DFT results

formula & space group & method & remark & ΔE_mix vs. C2/m Hf2TiS6 and C2/m Hf2TiSe6 [meV atom⁻¹] \\
\hline
Hf2TiSe5S & No. 8 & HSE06+D3(BJ) & doubtful: it includes the strain energy of another functional's geometry & 7.940 \\
Hf2TiSe4S2 & No. 12 & HSE06+D3(BJ) & doubtful: it includes the strain energy of another functional's geometry & -3.181 \\